zinc-blende ZnS in F-43m, #216, Al_{Zn}-H_{i} | HSE06 hybrid DFT | (2+/0) defect level above the top of the valence band: 1.37 eV | (2+/0) defect level below the bottom of the conduction band: 2.01 eV